Mg$_5$InSb$_4$ (P2/m, #10) / DFT-r2SCAN / mass density: 4.45 g/cm3 / energy above the convex hull of competing phases: 72 meV atom⁻¹ / cohesive energy E$_c$: 2.50 eV per atom / total DOS at the Fermi energy: 0.17 per eV per atom
Fe$_7$CrMo$_{12}$O$_{48}$ (R3, #146) / r2SCAN+U / V/N: 17.1 Å³ per atom
GaP$_6$N$_{11}$ (Cm, #8) / DD-r2SCANH with spin-orbit coupling / theoretical band gap E$_g$: 3.91 eV
CuMo$_2$O$_6$ (Amm2, #38) / r2SCAN+U / largest local moment: 0.26 Bohr magnetons / μ_0M_s: 0.00 T / magnitude of the spin polarisation of the Fermi-level density of states: 0.00 % / FM stabilisation energy against the most favourable competing order: -26 meV per magnetic atom
Mg2CdZnS4 (Pmn21) / DFT-r2SCAN / mass density: 3.27 g/cm3 / energy above the convex hull of competing phases: 18 meV atom⁻¹ / cohesive energy E$_c$: 3.49 eV per atom
Cs$_2$CuAlCl$_5$F (P-1, #2) / DFT-r2SCAN / theoretical lowest direct bandgap: 3.70 eV / bandgap calculated with spin–orbit coupling (SOC): 3.63 eV
HfGe$_2$O$_6$ (P4$_2$/mnm, #136) / DFT-r2SCAN / V/N: 10.4 Å³ per atom
CuNbMo$_2$S$_6$ (Pnma, #62) / r2SCAN+rVV10 / ΔH$_f$: -1.00 eV per atom
GaAlSiS$_4$ (I-4, #82) / DFT-r2SCAN / ΔH$_f$: -0.74 eV per atom
WMoO6 (P21/m) / r2SCAN+rVV10 / bulk modulus B$_0$: 79 GPa
TiW$_8$ (I4/mmm, #139) / DFT-r2SCAN / magnetic moment per atom: 0.00 μ_B/atom
LiBaAlTe$_3$ (Cmcm, #63) / DFT-HSE06 / theoretical lowest direct bandgap: 1.68 eV